According to HSE06, tetragonal Cs2CaH2Cl2 [I4/mmm] has a calculated band gap of 5.13 eV.
At the r2SCAN+U level, trigonal Ba2CoO4 [P-3m1] shows a density of 5.18 g/cm³.